First-principles data

HSE06 predicts that Cr2Se3 in P63/mcm has a calculated band gap of 0.00 eV. r2SCAN+rVV10 predicts that PrPd2Hg6Bi in I4/mmm (remark: 4f levels left out) has a calculated band gap of 0.00 eV. HSE06 gives KBH4 in R3m a calculated band gap of 7.45 eV. G0W0 with spin-orbit coupling predicts that VSbO4 in Cc has a calculated band gap of 2.77 eV. r2SCAN+rVV10 predicts that YI3 in R-3 has a calculated band gap of 3.12 eV. HSE06 gives BiO(IO3) in Pca21 a calculated band gap of 3.60 eV. Experimentally, BiO(IO3) (Pca21) has an optical gap of 3.13 eV (orthorhombic, powder, 298 K, indirect, UV-vis diffuse reflectance). HSE06 gives AlSCl in Pmn21 a calculated band gap of 4.91 eV. HSE06 predicts that TlTaB2O6 in Pmn21 has a calculated band gap of 5.09 eV. r2SCAN gives TiNbMo2 in Fm-3m a calculated band gap of 0.00 eV. HSE06 gives BaSnF5 in I4/mmm a calculated band gap of 5.37 eV. r2SCAN+D4 predicts that scheelite-type AgIO4 has a calculated band gap of 0.39 eV. Experiment gives it a band gap of 1.69 eV (direct). HSE06 predicts that SrPdF4 in I4/mcm has a calculated band gap of 3.61 eV.